{"formula": "(111) surface of iridium with 25% of its fcc hollows occupied by oxygen in a 2×2 superstructure", "case": "surface Ir atom (bonded to 9 Ir, and to N of the adsorbate; 1.1 Å below the adsorbate-free surface's top heavy atom) beside intact adsorbed pyridine, at a coverage of 0.98/nm²", "xc": "r2SCAN ΔSCF on r2SCAN+rVV10 geometries", "remark": "its lab check passed, but had no case like this; at best metastable, as a reacted form is lower", "core-level Ir 4f7/2 binding energy (from the Fermi level, calibrated to one measured line) [eV]": 60.51, "core-level Ir 4f7/2 binding-energy shift (relative to the substrate's own line) [eV]": -0.29, "initial-state part of the Ir 4f7/2 shift (relative to the substrate's own line) [eV]": -0.42, "final-state (screening) part of the Ir 4f7/2 shift (relative to the substrate's own line) [eV]": 0.13}